Simulation summary

Within ωB97M-V//ωB97X-D3(BJ), gaseous LaCl2(OiPr) (name: dichloro(isopropoxo)lanthanum) is found to have a La 6s share of the extra electron's orbital in the relaxed anion of 46 %, a La 5d share of the extra electron's orbital in the relaxed anion of 33 %, a share of the extra electron's orbital in the relaxed anion that lies outside the free atoms' occupied shells of 20 % and a root-mean-square radius of the extra electron's orbital in the relaxed anion of 2.6 Å.

Within LAK + Boltzmann transport, Mo-terminated A15 Mo3Si(111) with a flat, clean surface (1×1 surface unit cell) (remark: the same calculation in r2SCAN missed its lab check on pure metals) is found to have a diffuseness 1 - p of electron scattering (share of drift momentum lost, 0 if specular) of 1.105, an added resistivity times thickness per surface of a thick film of 18.26 μΩ cm nm, a diffuseness 1 - p of electron scattering (share of drift momentum lost, 0 if specular) (before relaxation) of 1.135 and an added resistivity times thickness per surface of a thick film (if it were fully diffuse) of 16.52 μΩ cm nm.

Within r2SCAN, an O atom (bonded to 1 In and 2 Ga at 1.84 to 2.09 Å) in amorphous InGaZnO4 of low density (5.53 g/cm³) (defect-free, quenched sample 6) (remark: such values missed their lab check; a learned potential made the glass) is found to have a quadrupole coupling C_Q of ¹⁷O of 5.63 MHz and a field-gradient asymmetry η of 0.59.

Within ωB97X-D3(BJ), gaseous AlMe2(CH2SiMe3)⁻ (doublet, anion of: dimethyl(trimethylsilylmethyl)aluminium) (remark: the ion is at best metastable) is found to have a Hirshfeld charge on the Al atom of 0.08 e, a Hirshfeld charge on each methyl ligand of -0.33 e, a Hirshfeld charge on the trimethylsilylmethyl ligand of -0.41 e, a Hirshfeld spin population on the Al atom of 0.74, a Hirshfeld spin population on each methyl ligand of 0.08 and a Hirshfeld spin population on the trimethylsilylmethyl ligand of 0.09.

Al(C2H5)3* + TiI4* -> Al(C2H5)3I* + TiI3* on Al-terminated Al3Ti (110) was studied in harmonic transition-state theory on RPBE//rev-vdW-DF2 (remark: only an estimate, as no saddle converged; a reactant or product has no intact minimum), where its log10 of the backward rate constant in s⁻¹ (300 °C, per site at unit coverages) equals 8.7.

the bimolecular oxidative-addition reaction between RhCl(CO)(g) and SiH2Cl2(g) producing Rh(SiH2Cl)Cl2(CO)(g) was studied in r²SCAN-D4//ωB97X-D3(BJ) (remark: the same calculation in ωB97M-V missed its lab check on transition metals' reaction enthalpies), where its reaction enthalpy at 298 K equals -117.2 kJ/mol.

Within LDA on rescaled PBEsol geometries, the triangular-microfaceted close-packed step (B step) between N-terminated (111) terraces of titanium nitride (TiN) (No. 225) (stepped (221) surface, terraces 8.6 Å across, non-reconstructed one-layer step, edge termination of second-lowest PBEsol formation energy with chemical potentials halfway between their limits, most undercoordinated atom N (2 neighbors), N-enriched by 0.33 atoms per repeat length compared with bulk and terraces) (remark: the same calculation in r2SCAN+rVV10 missed its lab check; may include a rearrangement that the flat terrace's cell can't make; the unreconstructed terrace may be unstable against steps) is found to have a step formation energy per period (chemical potentials midway between the pure elements' limits) of 2371 meV, a step formation energy per length (chemical potentials midway between the pure elements' limits) of 801.9 meV/Å, a step formation energy per period (Ti-rich, at pure Ti's chemical potential) of 3097 meV and a step formation energy per period (N-rich, at pure N's chemical potential) of 1645 meV.

The (C(Si) + Cu(i)) complex in low quartz (silica) (charge 0, spin 1/2, about C2 symmetry, nucleus: O with 1 C at 1.28 Å and 1 Si at 1.67 Å, 2.82 Å from the atom with the most spin, mean of 2 alike) was studied in HSE06 (remark: the sign means little, as η is near 1), where its quadrupole coupling eQVzz/h of ¹⁷O equals -7.50 MHz and its field-gradient asymmetry η equals 0.91.